DFT results

| Crystal | Symmetry | System | Functional | Result |
|---|---|---|---|---|
| tetragonal MgGaSn2 | No. 123 | tin-119 Mössbauer spectra | r²SCAN | Sn Mössbauer isomer shift with respect to CaSnO3 or SnO2 2.63 mm/s; quadrupole splitting (QS) at the Sn site -0.75 mm/s; EFG tensor eigenvalue Vzz for Sn 8.88 ×10²¹ V/m²; asymmetry parameter η of the Sn EFG tensor 0.28 |
| monoclinic Sr2Zn2Sn | No. 12 | tin-119 Mössbauer spectra | r²SCAN | Sn Mössbauer isomer shift with respect to CaSnO3 or SnO2 1.88 mm/s; quadrupole splitting (QS) at the Sn site 0.11 mm/s; EFG tensor eigenvalue Vzz for Sn -1.17 ×10²¹ V/m²; asymmetry parameter η of the Sn EFG tensor 0.80 |
| orthorhombic ordered Zr1.5Ti0.5Sn | No. 72 | tin-119 Mössbauer spectra | r²SCAN | Sn Mössbauer isomer shift with respect to CaSnO3 or SnO2 1.66 mm/s; quadrupole splitting (QS) at the Sn site 0.31 mm/s; EFG tensor eigenvalue Vzz for Sn -3.69 ×10²¹ V/m² |
| Sc2Co2Sn | C2/c | 119Sn Mössbauer spectrum | r²SCAN | Sn Mössbauer isomer shift with respect to CaSnO3 or SnO2 1.60 mm/s; quadrupole splitting (QS) at the Sn site 0.88 mm/s; EFG tensor eigenvalue Vzz for Sn -10.5 ×10²¹ V/m²; asymmetry parameter η of the Sn EFG tensor 0.24 |
| tetragonal SrPd2SnP | No. 129 | tin-119 Mössbauer spectra | r²SCAN | Sn Mössbauer isomer shift with respect to CaSnO3 or SnO2 1.86 mm/s; quadrupole splitting (QS) at the Sn site 1.14 mm/s; EFG tensor eigenvalue Vzz for Sn -13.8 ×10²¹ V/m²; asymmetry parameter η of the Sn EFG tensor 0.00 |
| tetragonal LaRh2SnP | No. 129 | tin-119 Mössbauer spectra | r²SCAN | Sn Mössbauer isomer shift with respect to CaSnO3 or SnO2 1.67 mm/s; quadrupole splitting (QS) at the Sn site 1.03 mm/s; EFG tensor eigenvalue Vzz for Sn -12.4 ×10²¹ V/m²; asymmetry parameter η of the Sn EFG tensor 0.00 |
| Ni9Al2Sn | P4/mmm | 119Sn Mössbauer spectrum | r²SCAN | Sn Mössbauer isomer shift with respect to CaSnO3 or SnO2 1.43 mm/s; quadrupole splitting (QS) at the Sn site -0.23 mm/s; EFG tensor eigenvalue Vzz for Sn 2.76 ×10²¹ V/m²; asymmetry parameter η of the Sn EFG tensor 0.00 |
| tetragonal La5AgSn2 | No. 139 | tin-119 Mössbauer spectra | r²SCAN | Sn Mössbauer isomer shift with respect to CaSnO3 or SnO2 1.90 mm/s; quadrupole splitting (QS) at the Sn site -0.74 mm/s; EFG tensor eigenvalue Vzz for Sn 8.59 ×10²¹ V/m²; asymmetry parameter η of the Sn EFG tensor 0.45 |
| hexagonal ScAuSn | No. 186 | tin-119 Mössbauer spectra | r²SCAN | Sn Mössbauer isomer shift with respect to CaSnO3 or SnO2 1.60 mm/s; quadrupole splitting (QS) at the Sn site -0.69 mm/s; EFG tensor eigenvalue Vzz for Sn 8.36 ×10²¹ V/m²; asymmetry parameter η of the Sn EFG tensor 0.00 |
| tetragonal ordered Ni3Sn0.25Ge0.75 | No. 123 | tin-119 Mössbauer spectra | r²SCAN | Sn Mössbauer isomer shift with respect to CaSnO3 or SnO2 1.43 mm/s; quadrupole splitting (QS) at the Sn site -0.18 mm/s; EFG tensor eigenvalue Vzz for Sn 2.13 ×10²¹ V/m²; asymmetry parameter η of the Sn EFG tensor 0.00 |
| tetragonal CaIrSn | No. 129 | tin-119 Mössbauer spectra | r²SCAN | Sn Mössbauer isomer shift with respect to CaSnO3 or SnO2 1.67 mm/s; quadrupole splitting (QS) at the Sn site 0.30 mm/s; EFG tensor eigenvalue Vzz for Sn -3.67 ×10²¹ V/m²; asymmetry parameter η of the Sn EFG tensor 0.00 |
| CaCu2SnS4 | I-42m | 119Sn Mössbauer spectrum | r²SCAN | Sn Mössbauer isomer shift with respect to CaSnO3 or SnO2 1.52 mm/s; quadrupole splitting (QS) at the Sn site 0.15 mm/s; EFG tensor eigenvalue Vzz for Sn -1.83 ×10²¹ V/m²; asymmetry parameter η of the Sn EFG tensor 0.00 |